Calculated properties

Q: What does PBEsol on rescaled r2SCAN geometries give for a chlorine interstitial (Clᵢ) in Pd (palladium) (space group Fm-3m) (in equilibrium with HCl and H₂ at 1 bar each, compound phases excluded) (remark: not checked against measurements; run without spin, though r2SCAN would give the crystal moments)?
A: The base-10 logarithm of the solid solubility of chlorine at 100 °C in atoms per matrix atom is -63.0, the base-10 logarithm of the solid solubility of chlorine at 400 °C in atoms per matrix atom is -37.3 and the base-10 logarithm of the solid solubility of chlorine at 800 °C in atoms per matrix atom is -25.3.

Q: What does PBEsol on rescaled r2SCAN geometries give for interstitial Cl in ScAl (space group Pm-3m) (under 1 bar each of HCl and H2, if no compound forms) (remark: not checked against measurements)?
A: The base-10 logarithm of the solid solubility of chlorine at 100 °C in atoms per matrix atom is -27.5, the base-10 logarithm of the solid solubility of chlorine at 400 °C in atoms per matrix atom is -17.5 and the base-10 logarithm of the solid solubility of chlorine at 800 °C in atoms per matrix atom is -12.8.